First-principles data

formula; symmetry; case; method; result
tetragonal Zn2AuAlTe4; I-42m; -; HSE06; calculated least direct gap 1.67 eV
orthorhombic PF3(101) slab; Pnma; -; r2SCAN+rVV10; surface energy 0.1 J/m2
monoclinic Lu2O2(O2); C2/m; -; r²SCAN; bulk modulus 174 GPa
orthorhombic Tm2TeS2; Immm; -; r2SCAN+rVV10; "shear modulus 29 GPa; Young's modulus 74 GPa"
orthorhombic CuAl4As3TeSe; Imm2; -; r²SCAN; volume 23 Å³/atom
tetragonal Li18BeCl20; P-42m; -; r²SCAN; volume 21 Å³/atom
monoclinic BiSbSe3S; Cm; temperature: 600, bands: hse06, carriers: electrons, doping: 19; AMSET without the carriers' screening of phonons (r2SCAN's bands fitted to HSE06's, with spin-orbit coupling); "mobility of electrons at 600 K by AMSET 16 cm²/(V s); mobility of electrons at 600 K by AMSET along the second-best axis 12 cm²/(V s); share of polar phonons in the pure crystal's scattering of electrons at 600 K 93 %; rate at which polar phonons scatter electrons in the pure crystal at 600 K 176.5 per ps; mobility with 10¹⁹ electrons per cm³ at 600 K by AMSET 15 cm²/(V s); conductivity with 10¹⁹ electrons per cm³ at 600 K by AMSET 24 S/cm"
tetragonal WNi4; I4/m; -; r²SCAN; bulk modulus 263 GPa